r2SCAN+U predicts that Mn2 O6 Ti1 (space group P-31m, No. 162) (remark: without LO-TO splitting) has a highest optical phonon frequency at Γ of 753 cm-1. r2SCAN+rVV10 and r2SCAN predicts that S4 Si1 Tl4 (space group Cc, No. 9) has a centre of the most intense infrared absorption band of 493 cm-1, a maximum IR mode intensity of 591 km/mol, a total infrared absorption intensity of 3702 km/mol and a max. polar LO freq. of 523 cm-1.